C2 O1 Zr3(010) surface (#12), 9.8 Å film by DFT-HSE06 -> theoretical band gap 0.00 eV
Cu1 In1 Sn1, film with its surfaces parallel to the (101) planes, about 11 Å thick ({111} on the underlying cubic axes), with Pd for the outermost In by DFT-PBEsol -> mean distance to the nearest neighbour 2.648 Å, height between the outermost atoms 9.320 Å, distance from a replaced site to the nearest atom of the rest of the film 2.731 Å
Ga1 In5 S3 Se3 (#156), Si replacing Ga, 1 in 4 by DFT (LDA) -> theoretical gap between filled and empty levels 0.000 eV
CaW2B6 (Immm), Al substituting for B (8-fold site), 1 in 18 by HISS -> density of states within about 0.4 eV of the Fermi level 0.230 states/eV per atom
Cd1 Hg5 Se2 Te4 (#8), neutral Te vacancy defect (site 1 of 4), 36-atom cell by DFT-r2SCAN -> theoretical widest gap near the Fermi level 0.295 eV, theoretical gap between filled and empty levels 0.295 eV
Ta7Mo (Pmmm) by r²SCAN+SOC -> density of states within about 0.4 eV of the Fermi level 1.133 states/eV per atom
Hf1 Ni6 Si6(10-11) surface (#191), 3.7 Å film by DFT-PBEsol -> density of states within about 0.2 eV of the Fermi level 0.832 states/eV per atom
Ga6 In2 N7 Sb1 (#6), neutral interstitial Li atom, 32-atom cell by DFT-r2SCAN -> density of states within about 0.4 eV of the Fermi level 0.116 states/eV per atom
Mn1 Nb3 S6 (#182), Cd replacing Mn, 1 in 4 by PET-OMat-S (machine-learned potential) -> substitution energy 0.37 eV
Heusler ScPd2Al (#225), Si replacing Al, 1 in 8 by r²SCAN+SOC -> substitution energy 0.61 eV
Ga6PAs5 (P31m), S substituting for As (site 2 of 2), 1 in 15 by SevenNet-0 (machine-learned potential) -> substitution energy -0.34 eV
Al1 Ga3 In1 P5(010) surface (#8), 5.9 Å film by DFT-r2SCAN -> ionization energy 5.70 eV